HSE06 + Boltzmann transport with a constant mean free path predicts that Hf$_2$NiP in #11 (crystal structure from r2SCAN, cell edges b, a, c in order of increasing length) (remark: not checked against measurements) has a transverse orbital magnetoresistance Δρ/ρ (averaged over three axes, with field times mean free path at 100 T nm) of 2.0 %, a transverse orbital magnetoresistance Δρ/ρ (averaged over three axes, with field times mean free path at 1000 T nm) of 48 %, a longitudinal orbital magnetoresistance Δρ/ρ (averaged over three axes, with field times mean free path at 100 T nm) of 0.93 % and a longitudinal orbital magnetoresistance Δρ/ρ (averaged over three axes, with field times mean free path at 1000 T nm) of 24 %.